Computed values

[PBEsol] Co6TiSiGe5 [P6mm], at 10 GPa: density of states within about 0.4 eV of the Fermi level = 0.723 states/eV per atom, spin polarisation near the Fermi level = -0.62 %, largest spin moment on one atom = 0.181 μB
[PW91] LaBi2 [Cmce]: density of states within about 0.4 eV of the Fermi level = 0.428 states/eV per atom
[PBEsol] Hf2Zr3Ti2N7 [C2/m], -2% uniaxial strain along [001]: density of states within about 0.4 eV of the Fermi level = 0.363 states/eV per atom, energy relative to the unstrained cell = 6.624 meV/atom, uniaxial stress, positive in tension = -9.582 GPa
[r2SCAN+rVV10] PdNi6Cu2Sn3 [P-3m1]: density of states within about 0.4 eV of the Fermi level = 0.536 states/eV per atom
[r2SCAN] Fe3GaC [Pm-3m], spins alternating (111) planes: density of states within about 0.4 eV of the Fermi level = 0.502 states/eV per atom, largest spin moment on one atom = 2.288 μB, energy relative to the ferromagnetic start = -117.9 meV per Fe atom
[PBEsol] Ta2NbN3 [Pmm2]: density of states within about 0.4 eV of the Fermi level = 0.116 states/eV per atom
[WC] MgCdCuO3 [Cmcm] (remark: doubtful): density of states within about 0.4 eV of the Fermi level = 0.330 states/eV per atom
[PBEsol] YBiSc8Ga2N12 [C2/m]: density of states within about 0.4 eV of the Fermi level = 0.142 states/eV per atom
[PBE] Cd5Ge3H [I4/mcm]: density of states within about 0.4 eV of the Fermi level = 0.339 states/eV per atom
[GFN1-xTB (tight binding)] NbMoS4 [P-3m1], +1.6% biaxial strain in the (0001) plane (remark: doubtful: it relaxed to a cell whose proportions differ from the given one's by over 8%): density of states within about 0.4 eV of the Fermi level = 0.470 states/eV per atom, energy relative to the unstrained cell = 4.666 meV/atom, mean in-plane stress, positive in tension = 2.522 GPa
[r2SCAN] Co4Cu3Al7 [P3m1]: density of states within about 0.4 eV of the Fermi level = 0.432 states/eV per atom, spin polarisation near the Fermi level = -28.15 %, largest spin moment on one atom = 1.532 μB
[revPBE] NbW4MoC6 [P-6m2]: density of states within about 0.4 eV of the Fermi level = 0.267 states/eV per atom